Calculated properties

SiZr3O8 (R-3m) by SevenNet-0 (machine-learned potential) => formation energy -2.86 eV/atom
B2NSb (Cmm2, orthorhombic) by PBE+D3(BJ) => formation energy 0.64 eV/atom
LaScB6C6 (R3m, rhombohedral) by PBEsol => formation energy -0.03 eV/atom
Hf3V3Al6C10 (P-3m1, trigonal) by SevenNet-l3i5 (machine-learned potential) => formation energy -0.44 eV/atom
W4NS (I-4m2, tetragonal) by PBEsol => formation energy 0.35 eV/atom
VBGe2 (R3m, rhombohedral) by PBEsol => formation energy 0.17 eV/atom
Zr4PtZn (C2/m, monoclinic) by LDA => formation energy -0.46 eV/atom
GePb4C5 (R3m, rhombohedral) by PET-OMAD-S (machine-learned potential) => formation energy 1.11 eV/atom
CsPbIBr2 (P4/mmm, tetragonal) by r²SCAN => formation energy -1.50 eV/atom
TaTiWC3 (Imm2) by LDA (remark: doubtful: it includes the strain energy of another functional's geometry) => formation energy -0.60 eV/atom
GaAlNAs (R3m, rhombohedral) by PBE => formation energy -0.23 eV/atom
Mn3Co3Ga2 (R-3m, rhombohedral) by MACE-MPA-0 (machine-learned potential) => formation energy -0.11 eV/atom
Pb4SeTe3 (P4/mmm, tetragonal) by LDA (remark: doubtful: it includes the strain energy of another functional's geometry) => formation energy -0.37 eV/atom
Li2SrTaNbO7 (P4/mmm) by PBEsol => formation energy -2.84 eV/atom
Ti3PtGe4 (Pm, monoclinic) by MS2 (remark: doubtful: it includes the strain energy of another functional's geometry) => formation energy -0.52 eV/atom
Zr3V2N5 (Immm, orthorhombic) by LAK (remark: doubtful: it includes the strain energy of another functional's geometry) => formation energy -1.57 eV/atom
In2GaYN4 (Pm) by rVV10 (remark: doubtful: it includes the strain energy of another functional's geometry) => formation energy -0.46 eV/atom
fluorite TiO2 (Fm-3m) by PBEsol => formation energy -2.90 eV/atom; vs experiment: TiO2 (rutile, P42/mnm): formation enthalpy = -226 kcal/mol (298 K)
Ca2LaRuO6 (R-3, rhombohedral) by PBE => formation energy -2.38 eV/atom
AgInSTe (C2, monoclinic), C2 atomic arrangement by PW91 (remark: doubtful: it includes the strain energy of another functional's geometry) => formation energy -0.33 eV/atom
ScSb3Se4Te2 (R3m, rhombohedral) by MACE-MPA-0+D3(BJ) (machine-learned potential) => formation energy -0.59 eV/atom
MnFeB8 (C2/m, monoclinic) by PET-OMat-S (machine-learned potential) => formation energy -0.20 eV/atom
Nb7Co6 mu phase by PBE => formation energy -0.20 eV/atom
YNi2Ge (Pnma, orthorhombic) by PBE => formation energy -0.63 eV/atom